Computed values

Q: What does transition-state theory on optB88-vdW//r2SCAN+rVV10 (no better than guessing on published processes) give for the initial uptake of dicarbonyl(methylcyclopentadienyl)(nitrosyl)molybdenum after the inhibitor acetic acid (100 Pa; a layer with a one-molecule gap in each cell wherever it stays) on bare W(110) versus amorphous Si3N4 with 4.3 NH2 and 4.3 NH per nm² (precursor at 10 Pa) (remark: r2SCAN+rVV10 missed its lab check on sticking probabilities; first steps on ideal surfaces, not a film's selectivity; one patch of a glass that a learned potential made; the limits are for a further step that takes 1 s or no time; the slab has a lower form; this approach missed its lab check on selectivity; uptake on W(110) is rough)?
A: The lower limit of log_10[R_uptake(W(110))/R_uptake(Si3N4)] at 150 °C is -15.5, the lower limit of log_10[R_uptake(W(110))/R_uptake(Si3N4)] at 250 °C is -13.3, the lower limit of log_10[R_uptake(W(110))/R_uptake(Si3N4)] at 350 °C is -11.8, the upper limit of log10(R_W(110)/R_Si3N4) for uptake at 150 °C is -9.0, the upper limit of log10(R_W(110)/R_Si3N4) for uptake at 250 °C is -8.1 and the upper limit of log10(R_W(110)/R_Si3N4) for uptake at 350 °C is -7.4.